Simulation summary

Compound; System; Method; Remark; Infrared intensity (per cell, summed over both in-plane directions) [km/mol]
α-cristobalite SiO2(101) with 4.9 single silanols per nm²; band of the C-H stretch of CH bonded to two C and Ru (5 modes per cell) at the reacting site before the step O-Ru(C5H5)* + HCOOH → O-Ru(O2CH)* + CpH (earlier: RuCp2 binds at O-H and loses Cp as CpH), 1.6 nm² cell; DFT-PBEsol; "not checked against measurements; rough, from few k-points"; 14